Simulation summary

amorphous phase of InGaZnO<sub>4</sub> (3 K/ps quench), Ga atom (bonded to 4 O; 3.41 Å from the defect) at interstitial H (charge -1; as a hydroxyl; nearest metals Ga at 2.4 Å, In at 2.4 Å, Zn at 2.4 Å, In at 2.7 Å and Ga at 3.4 Å) by LAK on r2SCAN geometries (remark: such values missed their lab check; a learned potential made the glass; metals trap two of the electrons, and in HSE06 such forms are almost never as stable as charge +1; includes a lasting rearrangement of the glass) => ⁷¹Ga quadrupole coupling C_Q (eQV_zz/h) 13.2 MHz